First-principles data

AgZn2BO4 (space group I-4); r2SCAN; volume: 10.6 Å³/atom
Sr2(O2)F2 (space group C2/m); r2SCAN+rVV10; volume: 15.3 Å³/atom
tetragonal Er2NpO6 (space group No. 136); r2SCAN+U (remark: 4f moments left out; the magnetic order is undecided); net moment: 0.00 μB/atom
tetragonal Hg5TeSe4 (space group No. 119); r2SCAN; volume: 30.7 Å³/atom
cubic FeNi (space group No. 227); r2SCAN; bulk modulus: 190 GPa
inverse spinel Zn2SnO4 (space group Imma), interstitial Li; r2SCAN (remark: may include the filling of a band); binding energy of one added Li atom: 0.67 eV; voltage for one added Li atom: 0.67 V
Hf4C3N (space group I4/mmm), (100) surface; r2SCAN; work function: 3.31 eV
Fe6RhAl (space group P4/mmm); r2SCAN; energy of formation: -0.13 eV/atom
tetragonal KCdAs (space group No. 129); HSE06; calculated band gap: 0.89 eV
monoclinic Ti3Pd7(20-1) surface (space group No. 12); r2SCAN; surface energy: 1.97 J/m2
tetragonal ReMnIr6 (space group No. 123); r2SCAN; bulk modulus: 328 GPa
monoclinic RbNbO3(001) surface (space group No. 12), slab: large; the study of adsorption in HSE06+D4 (starting from r2SCAN's structures) (remark: at this coverage); adsorption energy of H by HSE06+D4: 0.74 eV
tetragonal Ca3YIn4 (space group No. 123); r2SCAN; net moment: 0.00 μB/atom
LuAl7Ge8O28 (space group P1), no spin; HSE06; volume: 11.8 Å³/atom
rhombohedral ErAuAl4Si2 (space group No. 166); r2SCAN; volume: 19.1 Å³/atom
monoclinic Sr2CuIn3 (space group No. 8); r2SCAN+rVV10; bulk modulus: 45 GPa